Computed values

formula	space group	case	theory	E_vac − E_CBM [eV]
Lu3CuO6	P-1	(012) surface, ending in O over O and LuO, from the bulk band edges	HSE06	5.41
YZnAsO	P4/nmm	(001) surface, ending in half a plane of Zn over As, from the bulk band edges	r2SCAN	3.23
MnHP2O7	P21/c	(100) surface, ending in Mn over half a plane of O, half a plane of O and PO, from the bulk band edges	HSE06	4.96
triclinic Ag2 As1 Cu1 O4	P1, No. 1	(112) slab, terminated by half a layer of O, with O, O and O beneath, from the bulk band edges	r2SCAN	5.45
orthorhombic Co1 O4 S1	Pnma, No. 62	(100) slab, terminated by half a layer of Co, with 3 O beneath, from the bulk band edges	HSE06	3.36
rhombohedral Cd1 Ga1 S1 Sb1	R3m, No. 160	(011̄8) slab, GaSb-terminated, with CdS beneath, from the bulk band edges	r²SCAN+rVV10	4.31
triclinic C₁₂H₂₄Br₂FeN₂₄O₆	P1̄, No. 2	(101) slab, H-terminated, with HBr (out of HNBr), C, CH, 2 N (out of HN₂), 3 N (out of 4 N) and N beneath, from the bulk band edges	r²SCAN+rVV10	4.41
cubic Al1 Ir1 Mg1 Ti1	F4̄3m, No. 216	(111) slab, terminated by half a layer of Mg, with Ti beneath, from the bulk band edges	r2SCAN	2.66
monoclinic Bi1 In1 S1	C2/m, No. 12	(401̄) slab, Bi-terminated, with InS beneath, from the bulk band edges	r²SCAN+rVV10	4.29
trigonal Ca1 O6 Te1 Ti1	P312, No. 149	(112̄0) slab, terminated by 2 O, with O beneath, from the bulk band edges	HSE06	4.49
monoclinic Au1 Ba1 Sb1 Te3	P2₁/m, No. 11	(001) slab, Te-terminated, with Sb, Te and Ba beneath, from the bulk band edges	r²SCAN+rVV10	4.35
Ba3Y4O9	R32	(0001) surface, ending in Y over 3 O, from the bulk band edges	r2SCAN	-1.63